Calculated properties

DFT-r2SCAN run on NiAs-type manganese bismuthide finished: average atomic basin volume of manganese from Bader analysis = 15.2 Å3, average atomic basin volume of bismuth from Bader analysis = 33.5 Å3